Calculated properties

According to one-shot HSE06 on r2SCAN+rVV10 orbitals and geometries, a freestanding Hf0.5Zr0.5O2 membrane with (100) faces and 6 cation layers, derived from the antipolar orthorhombic Pbca polymorph (indexed on a 10.0 × 5.2 × 5.1 Å cell, Hf and Zr in alternate planes, with 2 HF taken up on each face per 27 Å² cell) (remark: not checked against measurements) has a surface energy (mean of both faces, relative to the crystal and free HF at 0 K) of -0.81 J/m2, an energy relative to the bulk monoclinic (P21/c) phase and free HF at 0 K of -169.2 meV per cation and an energy of the crystal that it was cut from relative to the bulk monoclinic (P21/c) phase of 54.8 meV per cation. According to r2SCAN+rVV10, an unsupported 6-cation-layer HfO2 (100) slab cleaved from the centrosymmetric orthorhombic Pbcn phase (indexed on a 4.9 × 5.7 × 5.2 Å cell, at -3% biaxial strain, bare) (remark: not checked against measurements; it may have no barrier to the lower form; only metastable) has a surface energy (mean of both faces, relative to the equally strained crystal) of 2.50 J/m2, an energy relative to the bulk monoclinic (P21/c) phase without strain of 880.9 meV per cation, an energy above the lowest structure found for this film of 185 meV per cation and a magnitude of the difference between its faces' vacuum levels of 0.24 eV. At the LDA on r2SCAN+rVV10 geometries level, a slab model of the tetragonal ZrO2 (112) surface (P42/nmc, free-standing, 8 cation layers) (indexed on a 3.6 × 3.6 × 5.2 Å cell, with 2 × (O replaced by 2 F) on each face per 37 Å² cell) (remark: not checked against measurements; it may have no barrier to the lower form; only metastable) shows a surface energy (mean of both faces, relative to the crystal and free HF and H2O at 0 K) of -0.47 J/m2, an energy relative to the bulk monoclinic (P21/c) phase and free HF and H2O at 0 K of -82.1 meV per cation and a magnitude of the difference between its faces' vacuum levels of 0.00 eV. At the r2SCAN+rVV10 level, a free-standing (001) film of 6 cation layers cut from α-PbO2-type (Pbcn) TiO2 (indexed on a 4.5 × 5.5 × 4.9 Å cell, 2×1 cell, with 5 H2O taken up on each face per 50 Å² cell) (remark: this method missed its lab check) shows a surface energy (mean of both faces, relative to the crystal and free H2O at 0 K) of -0.48 J/m2 and an energy change from the bare film (per H2O taken up, negative if favorable) of -1.263 eV.